DFT results

formula; space group; system; method; result
Ge4S2SeTe; Pm; -; GGA-PBE; directional harmonic mean hole mass ⟨1/m_h*⟩⁻¹ 0.686 m₀
spinel ZnIn2O4; -; +2.4% strain applied along the [001] axis; WC; V/N 13.0 Å3/atom
ordered Ge0.25Si0.75; C2/m; -; r2SCAN meta-GGA; "crystal density 3.146 g/cc; mean NN distance 2.362 angstrom; cell parameter a 12.87 angstrom; lattice parameter b 3.885 angstrom; lattice constant c 6.726 angstrom; ∠(a, c) of the conventional cell 100.0 degrees"
ordered Ga0.25Al0.75N; P3m1; -; GGA-PBEsol; effective mass of electrons 0.27 m₀
cubic perovskite CsCdF3; Pm-3m; +3.6% shear strain between [001] and [110]; HSE06@PBE; computed band gap E_g 5.21 eV
In2PAs; P-4m2; +3% uniaxial strain along [100]; GGA-PBE; "lattice constant c 5.960 angstrom; crystal density 4.943 g/cc; mean NN distance 2.617 angstrom; min. P–1NN distance 2.596 angstrom; longest P bond length in the first coordination shell 2.620 angstrom; strain averaged over the two transverse directions -0.821 %"
ordered Ga0.5Al0.5N; P3m1; +0.75% strain applied along the [0001] axis; GGA-PBE; V/N 11.3 Å3/atom
TiTaRu2; Fm-3m; P = 12 GPa; DFT-LDA; V/N 14.0 Å3/atom
Pb3ZrTi2O9; Cmmm; -; r2SCAN+rVV10; wavenumber of the lowest-lying optical phonon at the Brillouin zone centre (negative if imaginary) -183.6 cm⁻¹
YLuSi2O7; C2; -1.5% biaxial strain parallel to (001); GGA-PBE; V/N 12.8 Å3/atom
InGaS2; -; sheet; GGA-PBE; effective mass of electrons 0.24 m₀
TiMoRu2; P4/mmm; -; GGA-PBEsol; B_0 268 GPa
Li2TaNbO6; R-3; +2.4% strain applied along the [0001] axis; HSE06@PBE; computed smallest valence-to-conduction band gap at the same k-point 5.016 eV
InScAlAs3; Imm2; -; PET-OMAD-S (machine-learned potential); V/N 26.2 Å3/atom
Co3NiCu3Zn; P-6m2; -; DFT-LDA; V/N 10.8 Å3/atom
Hf4Se3S5; -; sheet; GGA-PBEsol; "cell parameter a 7.276 angstrom; lattice parameter b 12.60 angstrom; mean NN distance 2.560 angstrom; height difference Δz between the highest and lowest atoms 3.247 angstrom; min. Se–1NN distance 2.651 angstrom; longest Se bond length in the first coordination shell 2.665 angstrom"